{"compound": "Ca2PtAl3", "space_group": "P63/mmc", "system": "neutral Pt vacancy, 36-atom cell, from the pure elements", "method": "SOGGA", "formation energy [eV]": 4.15}
{"compound": "MgLa2Pt3Zn4", "space_group": "C222", "method": "DFT-PBEsol", "density of states within about 0.4 eV of the Fermi level [states/eV per atom]": 0.517}
{"compound": "Ti2TaW2N5", "space_group": "P3m1", "system": "substitutional C on the N site (next to 3 Ta and 3 Ti), 1 in 20", "method": "PET-MAD-S 1.6 (machine-learned potential)", "substitution energy [eV]": 2.17}
{"compound": "CaScAu4", "space_group": "P4/mmm", "system": "substitutional Li on the Au site (next to 5 Au, 4 Ca and 1 Sc), 1 in 16", "method": "BEEF-vdW", "substitution energy [eV]": 0.40}
{"compound": "BaSrCu2Si2", "system": "(11-20) film, about 8 Å thick, with La for the outermost Ba", "method": "DFT-HSE06", "remark": "doubtful: this k-mesh is coarse for a metal", "work function [eV]": 3.59}
{"compound": "RhAsTe", "space_group": "Pca21", "system": "(100) facet, 9.2 Å film", "method": "BEEF-vdW", "work function [eV]": 5.01}
{"compound": "In4N2PAs", "space_group": "P-42m", "method": "DFT-HSE06", "computed gap between filled and empty levels [eV]": 0.055}
{"compound": "Ti3CrAl2C2", "space_group": "P3m1", "method": "DFT (LDA)", "density of states within about 0.4 eV of the Fermi level [states/eV per atom]": 0.495}
{"compound": "ordered PtS0.25SeTe0.75", "space_group": "Pm", "system": "neutral Pt vacancy (site 4 of 4), 24-atom cell, from the pure elements", "method": "MACE-MPA-0 (machine-learned potential)", "remark": "doubtful: it includes the strain energy of another functional's geometry", "formation energy [eV]": 2.26}
{"compound": "SrIn2I4", "space_group": "C2/m", "system": "(100) surface, 12.2 Å film", "method": "HSE12", "computed smallest direct gap [eV]": 3.499}
{"compound": "Sc4RuCu2Ga", "space_group": "R-3m", "system": "(10-10) facet, 3.9 Å film", "method": "DFT-r2SCAN", "surface energy [J/m2]": 1.61}
{"compound": "AuCuIn", "space_group": "I4mm", "system": "substitutional Zn on the Cu site, 1 in 9", "method": "DFT (LDA)", "density of states within about 0.4 eV of the Fermi level [states/eV per atom]": 0.310}
{"compound": "LaPdPb", "space_group": "P-62m", "system": "(10-10) facet, 20.1 Å film", "method": "DFT-r2SCAN", "density of states within about 0.2 eV of the Fermi level [states/eV per atom]": 0.452}
{"compound": "HfCrS2Te2", "space_group": "P2/m", "system": "two-dimensional crystal, 1 layer", "method": "DFT-PBEsol", "work function [eV]": 5.31}
{"compound": "Mg2In7", "space_group": "P-31m", "method": "BEEF-vdW", "remark": "doubtful: it includes the strain energy of another functional's geometry", "formation energy [eV/atom]": 0.01}
{"compound": "Ba2RuInO6", "space_group": "Fm-3m", "method": "PBEsol+SOC", "remark": "not the ground state", "largest spin moment on one atom [μB]": 1.869, "largest orbital moment on one atom, in size [μB]": 0.040}
{"compound": "PbGe3Si14C2", "space_group": "Pm", "method": "PET-MAD-S 1.6 (machine-learned potential)", "formation energy [eV/atom]": 0.29}
{"compound": "elpasolite K2LiAlH6", "method": "SevenNet-0+D3(BJ) (machine-learned potential)", "longitudinal speed of sound in a polycrystal [km/s]": 6.266, "transverse speed of sound in a polycrystal [km/s]": 3.633, "elastic Debye temperature [K]": 533.2}
{"compound": "Cu2SiS3", "space_group": "Cmc21", "system": "substitutional Co on the Si site, 16.7% Co", "method": "DFT-r2SCAN", "lattice constant a [Å]": 10.89, "lattice constant b [Å]": 6.347, "lattice constant c [Å]": 6.065, "mean distance from the doped site to its 4 nearest neighbours [Å]": 2.219, "change in volume per atom [%]": 0.136}
{"compound": "Sb6SSe3Te5", "space_group": "P1", "system": "neutral Se vacancy (site 2 of 3), 30-atom cell", "method": "r²SCAN+D3(BJ)", "mean outward shift of the defect site's first shell of neighbours [Å]": -0.108, "largest shift of a host atom [Å]": 0.401}
{"compound": "NbIr", "space_group": "Pmma", "system": "(001) facet, 14.5 Å film", "method": "DFT-r2SCAN", "work function [eV]": 4.36}
{"compound": "In2Cu2Hf2Se5S", "space_group": "Pm", "method": "PET-OMat-S (machine-learned potential)", "transverse speed of sound in a polycrystal [km/s]": 1.715, "elastic Debye temperature [K]": 196.0}
{"compound": "TaW3Mo8", "space_group": "Immm", "system": "(001) surface, 14.2 Å film", "method": "WC", "work function [eV]": 3.60}
{"compound": "Nb3Co4Ge4", "space_group": "Immm", "method": "DFT-r2SCAN", "formation energy [eV/atom]": -0.31}
{"compound": "CdZnTe2", "space_group": "P1", "system": "Li substituting for Zn (site 1 of 3), 1 in 6", "method": "DFT-r2SCAN", "computed widest gap near the Fermi level [eV]": 1.504, "computed gap between filled and empty levels [eV]": 0.000}
{"compound": "SbSe2", "system": "neutral Se vacancy in a sheet, 48-atom cell", "method": "DFT-HSE06", "work function [eV]": 5.42}
{"compound": "Y2CI2", "space_group": "R-3m", "method": "DFT (LDA)", "hole mass (harmonic mean over directions) [m_e]": 0.419}
{"compound": "ordered Ba0.5Ca0.5AgZn", "space_group": "P-3m1", "system": "(11-20) facet, 9.3 Å film", "method": "DFT-PBEsol", "surface energy [J/m2]": 0.77}
{"compound": "MgTi5N6", "space_group": "C2/m", "system": "Mo substituting for Ti (site 3 of 3), 1 in 15", "method": "r²SCAN+SOC", "remark": "doubtful: it includes the strain energy of another functional's geometry", "substitution energy [eV]": 3.02}
{"compound": "SrMg6In2", "space_group": "P4/mmm", "method": "DFT-r2SCAN", "formation energy [eV/atom]": -0.20}
{"compound": "Ba4PdZn3", "space_group": "Pmm2", "method": "r²SCAN+SOC", "density of states within about 0.4 eV of the Fermi level [states/eV per atom]": 0.827}
{"compound": "Sr2TiNbB8", "space_group": "Immm", "method": "RPA@r²SCAN", "energy of mixing from SrNbB4 and SrTiB4 in the P6/mmm structure [meV/atom]": -1.593}